{"compound": "monoclinic HfO2(-111) hydroxylated to 2.3 OH/nm² at terminal sites and 2.3 OH/nm² at bridging sites", "system": "tricarbonyl(trimethylenemethane)ruthenium adsorbed on a full inhibitor layer of (dimethylamino)trimethylsilane (bound by SiMe3(NMe2) + H* → SiC3H9* + C2H7N; 3.1 per nm²), less one molecule per cell,, 1.31 nm² cell, gas at 10 Pa", "method": "transition-state theory on rev-vdW-DF2//r2SCAN+rVV10", "remark": "not checked against measurements; the reference layer relaxed to a lower form; with estimated vibrations", "base-10 logarithm of the equilibrium fractional coverage of the intact adsorbate at 250 °C, without reactions": -12.6}
{"compound": "clean TiN(100)", "system": "reaction Ru(cymene)(chd) → Ru(chd)* + cymene* (Ru(cymene)(chd) = (1,3-cyclohexadiene)(p-cymene)ruthenium) at a full inhibitor layer of bis(dimethylamino)dimethylsilane (bound by SiMe2(NMe2)2 → SiC4H12N* + C2H6N*; 1.1 per nm²), less one molecule per cell,, 1.78 nm² cell", "method": "optB88-vdW//r2SCAN+rVV10", "remark": "not checked against measurements; from a constrained structure, not a true saddle", "transition-state energy relative to the separated reactants [eV]": 0.83, "activation barrier from the adsorbed state [eV]": 2.32}
{"compound": "clean (0001) facet of Ru", "system": "reaction Ru(tmm)(CO)3 → Ru(tmm)(CO)2* + CO* (Ru(tmm)(CO)3 = tricarbonyl(trimethylenemethane)ruthenium) at a full inhibitor layer of octylphosphonic acid (bound by OctPO3H2 → PC8H18O3* + ½ H2; 5.7 per nm²), less one molecule per cell,, 1.57 nm² cell, gas at 10 Pa", "method": "transition-state theory on optB88-vdW//r2SCAN+rVV10", "remark": "not checked against measurements; from a constrained structure, not a true saddle; the inhibitors move aside, over an unknown barrier; the reference layer relaxed to a lower form; with estimated vibrations", "log10(k/s⁻¹) from the adsorbed state at 250 °C": -38.4}
{"compound": "clean (110) facet of W", "system": "HfCl4 adsorbed on a full inhibitor layer of benzoic acid (bound by PhCOOH → C7H5O2* + ½ H2; 2.0 per nm²), 1.48 nm² cell, gas at 10 Pa", "method": "transition-state theory on r2SCAN+rVV10", "remark": "not checked against measurements; the inhibitors move aside, over an unknown barrier; with estimated vibrations", "base-10 logarithm of the equilibrium fractional coverage of the intact adsorbate at 250 °C, without reactions": -6.8}
{"compound": "bare c-TaN(100) (distorted)", "system": "inhibitor layer of pyridine (bound by pyridine → C5H4N* + ½ H2), 1.54 nm² cell, 0.6 molecules per nm²", "method": "r2SCAN+rVV10", "remark": "its electronic state is in doubt; r2SCAN+rVV10's magnetism here may be an artefact", "E_vac − E_F [eV]": 3.06}
{"compound": "dimerized Si(100)-(2×1) slab bearing one NH2 per dimer along one side of the row and one H per dimer along the other", "system": "reaction Si-H* + Hf(MeCp)2Me(OMe) → Si-Hf(MeCp)2(OMe)* + CH4 (Hf(MeCp)2Me(OMe) = methoxo(methyl)bis(methylcyclopentadienyl)hafnium), 1.18 nm² cell", "method": "optB88-vdW//r2SCAN+rVV10", "remark": "r2SCAN+rVV10 missed its lab check on barriers", "transition-state energy relative to the separated reactants [eV]": 0.60}
{"compound": "amorphous SiO2 surface bearing 4.1 OH groups per nm²", "system": "reaction RuCpEt(CO)2 → Ru(C5H5)Et(CO)* + CO (RuCpEt(CO)2 = dicarbonyl(cyclopentadienyl)(ethyl)ruthenium) at a full inhibitor layer of acetic acid (bound by AcOH + OH* → C2H3O2* + H2O; 3.4 per nm²), 1.45 nm² cell", "method": "ωB97M-V//r2SCAN+rVV10", "remark": "not checked against measurements; one patch of a glass that a learned potential made; the slab has a lower form", "ΔE_r for forming the adsorbed products from the non-interacting reactants [eV]": 0.95}
{"compound": "clean (111) facet of Cu", "system": "reaction AlH3(NMe3) → AlH2(NMe3)* + H* (AlH3(NMe3) = trihydrido(trimethylamine)aluminium) at a full inhibitor layer of butanethiol (bound by BuSH → C4H9S* + ½ H2; 6.1 per nm²), 1.48 nm² cell, gas at 10 Pa", "method": "transition-state theory on optB88-vdW//r2SCAN+rVV10", "remark": "not checked against measurements; a surface atom is drawn up, over an unknown barrier; from a constrained structure, not a true saddle; with estimated vibrations", "log10(k/s⁻¹) from the adsorbed state at 250 °C": -18.3}
{"compound": "Mo(110)-(2×1)-O (0.5 ML, threefold hollow sites)", "system": "tetrakis(dimethylamido)hafnium adsorbed on a full inhibitor layer of aniline (bound by aniline → C6H6N* + ½ H2; 3.9 per nm²), 1.82 nm² cell, gas at 10 Pa", "method": "transition-state theory on r2SCAN+rVV10", "remark": "not checked against measurements; with estimated vibrations", "base-10 logarithm of the equilibrium fractional coverage of the intact adsorbate at 250 °C, without reactions": -8.3}
{"compound": "model native oxide of Mo: a-MoO3, 4.1 OH nm⁻²", "system": "tricarbonyl(trimethylenemethane)ruthenium adsorbed on a full inhibitor layer of pyridine (bound by pyridine → C5H4N* + H*; 2.0 per nm²), 1.46 nm² cell, gas at 10 Pa", "method": "transition-state theory on rev-vdW-DF2//r2SCAN+rVV10", "remark": "not checked against measurements; a structure isn't fully relaxed; one patch of a glass that a learned potential made; with estimated vibrations", "base-10 logarithm of the equilibrium fractional coverage of the intact adsorbate at 250 °C, without reactions": -7.3}
{"compound": "amorphous Al2O3 surface bearing 7.2 OH groups per nm²", "system": "bis(tert-butylimido)bis(dimethylamido)molybdenum adsorbed on a full inhibitor layer of acetic acid (bound by AcOH + OH* → C2H3O2* + H2O; 5.4 per nm²), 1.11 nm² cell", "method": "r2SCAN+rVV10", "remark": "not checked against measurements; crowded by its periodic images; one patch of a glass that a learned potential made; the reference layer relaxed to a lower form; the slab has a lower form", "molecular ΔE_ads (negative for binding) [eV]": -0.85}